DFT results

Crystal  Symmetry  System  Functional  Remark  Result
BiSb3SeTe5  R3m  -0.75% uniaxial strain along [001]  LDA  doubtful: the gap is so narrow that the bands may be crossed or inverted  computed minimum direct energy gap 0.129 eV
LaYAl2S6  R32  -2.4% biaxial strain in the (0001) plane  HSE06@PBE  -  computed E_gap 2.40 eV